DFT results

compound; symmetry; case; method; remark; result
monoclinic Ge7Si; Cm; under +6.75% shear between [100] and [010]; DFT-r2SCAN; -; "elastic strain energy 15.30 meV atom⁻¹; shearing stress 3.230 GPa"
tetragonal AuH4WNS4; I-4; -; rVV10; -; formation energy from the elements -0.42 eV/atom
monoclinic In4Al4P3As5; Cm; -; DFT-PBEsol; -; "isotropic aggregate VP 5.074 km/s; transverse wave speed cT in a polycrystalline solid 2.780 km/s; Debye characteristic temperature from elastic data 318.7 K"
monoclinic MgCu2SiSeTe3; Cm; -; HISS; -; min. optical phonon freq. at Γ (imag. as negative) 55.72 1/cm
cubic BaSiCl6; Fm-3m; -; DFT-PBEsol; -; polycrystalline Poisson's ratio ν (Hill average) 0.361
rhombohedral NaSbSe2; R-3m; (11-20) plane strained biaxially by -1.5%; Hartree-Fock; without LO-TO splitting; highest Γ-point phonon frequency 207 1/cm
orthorhombic ScAlN2; Pmmn; -1.5% [100] uniaxial strain; DFT-r2SCAN; -; "first-shell N bond distance (max.) 2.230 angstrom; mean transverse normal strain 0.281 %"
orthorhombic AlIn2N3; Imm2; -; WC; -; calculated min. direct gap 0.507 eV